First-principles data

PBE run on PtNi3Ti4Si4 (space group P-43m) finished: Hill shear modulus = 84.32 GPa, polycrystalline Young's modulus (Hill) = 214.9 GPa, maximum zone-centre vibrational frequency of the computational cell = 394.9 cm^-1, ΔE_mix vs. F-43m TiNiSi and F-43m TiPtSi = 15.16 meV per atom, Poisson's ratio (Hill) = 0.274, longitudinal acoustic velocity (polycrystalline average) = 6.625 km s⁻¹
PBE run on ScAlO3 (space group Cm), Ti substituting for Sc (4-fold site), 25% Ti finished: lattice parameter along the a axis = 12.62 Å, lattice parameter b = 3.099 Å, unit cell dimension c = 5.945 Å, average distance from the impurity site to the 4 nearest atoms = 1.891 Å, change in average atomic volume = -1.722 %
PET-OMAD-S (machine-learned potential) run on Ta3CN2 (space group Amm2), (0 1 0) slab, film thickness 9.2 Å finished: surface energy σ = 3.19 J/m²
PET-OMat-S (machine-learned potential) run on VScC2 (space group R-3m), (10-10) slab, film thickness 3.5 Å finished: surface energy σ = 2.03 J/m²
PBEsol run on Sb8Te3Se3 (space group C2/m) (remark: doubtful: it includes the strain energy of another functional's geometry) finished: formation energy from the elements = -0.11 eV/atom
PBE run on Si4C3Ge (space group I-42m), point defect C_Si^{×}, 32-atom simulation cell finished: mean outward displacement of first-shell atoms from the defect site = -0.236 Å, largest displacement of a host atom = 0.237 Å
PBEsol run on PdPtSi2 (space group P21/m), point defect Ge_Si (site 1 of 2), doped with 6.25% germanium, biaxially strained by -3% in the ordered crystal's own (010) plane finished: lattice parameter along the a axis = 5.376 Å, lattice parameter b = 3.701 Å, unit cell dimension c = 5.799 Å, average distance from the impurity site to the 8 nearest atoms = 2.626 Å, change in average atomic volume = 0.500 %
LDA run on Sc2YN3 (space group P-3m1) finished: lattice parameter along the a axis = 3.230 Å, unit cell dimension c = 7.914 Å, calculated density = 5.127 g/cm³, average nearest-neighbour interatomic distance = 2.269 Å, minimum distance between any two atoms = 2.251 Å
SevenNet-0+D3(BJ) (machine-learned potential) run on SiGe3N4O2 (space group P1), point defect Si_Ge^{×} (site 1 of 3), relative to the pure elements, supercell of 30 atoms finished: E_form = -2.69 eV
rev-vdW-DF2 run on AlSe (space group C2/m) finished: direction-averaged hole mass mh (harmonic mean) = 0.406 m0
PET-OMAD-S (machine-learned potential) run on BaPtSi3 (space group I4mm), La substituting for Ba, 1 in 5 finished: substitution energy E_sub = -1.06 eV
PBE run on willemite-II Si3N4, point defect C_N, 1-in-16 replacement finished: substitution energy E_sub = 2.97 eV
PBEsol run on Cd2ZnSeTe2 (space group P3m1), (11-20) surface, 8.8 Å film finished: average nearest-neighbour interatomic distance = 2.603 Å, distance between the top and bottom atomic planes of the slab = 7.489 Å, minimum distance between any two atoms = 2.584 Å
PW91 run on delafossite CoPdO2 (space group R-3m) (remark: doubtful) finished: average DOS within approximately ±0.2 eV of the Fermi level = 0.181 states/eV per atom, average Fermi velocity = 4.772 10⁵ m/s
PBE run on ZnCuNi2 (space group Fm-3m), (1 1 0) slab, film thickness 6.1 Å finished: E_vac − EF = 4.80 eV
HSE06@PBE run on GaAl5Sb3As3 (space group Pm) finished: calculated Eg = 1.19 eV
TPSS run on θ-Al2O3, (1 0 0) slab, film thickness 17.4 Å finished: calculated Eg = 4.34 eV; vs expt.: bulk Al2O3 (θ, C2/m): band gap 7.4 eV
PBEsol run on HfZr2N3 (space group Immm), (001) surface, 9.6 Å film finished: calculated Eg = 0.00 eV
PBE0@PBE run on MgZnSe2 (space group R3m), (11-20) surface, 8.2 Å film finished: calculated Eg = 3.98 eV
r2SCAN run on MoSSe (space group P63mc), sheet, 1 layer (remark: doubtful) finished: ionization energy = 6.22 eV
PBEsol run on AlTi2Si3 (space group Amm2), (0 1 0) slab, film thickness 5.4 Å finished: calculated Eg = 0.00 eV
PBE run on NiSi, (100) film, about 8 Å thick, with Al for the outermost Si finished: average DOS within approximately ±0.2 eV of the Fermi level = 0.539 states/eV per atom
PET-OMat-S+D3(BJ) (machine-learned potential) run on SnSSe (space group Cm), two-dimensional (2D) nanosheet, 1-layer slab finished: formation energy from the elements = -0.37 eV/atom
PBE run on Ge5STe4 (space group Cm) finished: electron effective mass m* = 0.23 m0